Calculated properties

According to TASK, nitrogen vacancy near the a-Al₂O₃/a-Si₃N₄ interface (within a-Si₃N₄, 1.8 Å beyond interface 2, first shell of 3 Si) (remark: one site in one model; a metastable level in HSE06; the glass itself may hold the carrier; the same calculation in HSE06 missed its lab check) has a transition level above valence band of amorphous Si3N4 (+3/+2) of 0.87 eV and a transition level above valence band of amorphous Si3N4 (+2/+1) of 0.12 eV.

According to HISS, an O vacancy near the interface of SiO2 on Si3N4 (model 2) (within a-SiO₂, 1.3 Å beyond interface 1, first shell of 2 Si) (remark: one site in one model; includes a wider rearrangement of the stack; the same calculation in HSE06 missed its lab check) has a transition level above valence band of amorphous Si3N4 (0/-1) of 3.90 eV and a transition level above valence band of amorphous Si3N4 (-1/-2) of 4.48 eV.